crystal; symmetry; case; functional; remark; me* [m0]
Al3GaO4; C2, no. 5; -1% biaxial strain in the (001) plane; vdW-DF3-opt2; doubtful; 0.92
C26H8Br2F14N2O4; P-1, no. 2; at 1 GPa; r2SCAN+D3(BJ); -; 2.18
CdZn3S3Se; P3m1; -; WC; -; 0.13
Sr6SnO8; Fm-3m, no. 225; -; r2SCAN meta-GGA; -; 0.39
KCoO2; P6_3/mmc, no. 194; -; DFT (PBEsol); -; 1.42
CuFeBr2I2; P1, no. 1; -; HSE03; doubtful; 6.98
1T-PtS2; P-3m1; +3% biaxial strain in the (10-10) plane; rVV10; doubtful: the gap is so narrow that the bands may be inverted; 0.28
RbKNaAs; P6_3mc, no. 186; -; r2SCAN meta-GGA; -; 0.14
C6H7NS3; P2_1/m, no. 11; -; HSE06+D3; -; 1.76
V2MoO8; Cmm2, no. 35; -1.5% uniaxial strain along [100]; r2SCAN meta-GGA; -; 1.12
YGaI2Cl2; P-1, no. 2; -1% biaxial strain in the (001) plane; r2SCAN meta-GGA; doubtful; 1.41
Ga2F3; C2/m, no. 12; at 16 GPa; r2SCAN meta-GGA; -; 0.44